transition-state theory on optB88-vdW//r2SCAN+rVV10 (no better than guessing on published processes) run on W(110), with half a layer of O in threefold hollows (2×1) versus amorphous Si3N4 with 4.3 NH2 and 4.3 NH per nm², initial uptake of MoF6 with no inhibitor, precursor at 10 Pa (remark: r2SCAN+rVV10 missed its lab check on sticking probabilities; first steps on ideal surfaces, not a film's selectivity; one patch of a glass that a learned potential made; the limits are for a further step that takes 1 s or no time; the slab has a lower form; this approach missed its lab check on selectivity) finished: lower limit of the decadic logarithm of the O-covered W/Si3N4 uptake rate ratio at 250 °C = -4.0, lower limit of the decadic logarithm of the O-covered W/Si3N4 uptake rate ratio at 400 °C = -5.4, lower limit of the decadic logarithm of the O-covered W/Si3N4 uptake rate ratio at 550 °C = -7.5, upper bound on log10[r(O/W)/r(Si3N4)] at 250 °C = 0.5, upper bound on log10[r(O/W)/r(Si3N4)] at 400 °C = 1.8, upper bound on log10[r(O/W)/r(Si3N4)] at 550 °C = 2.4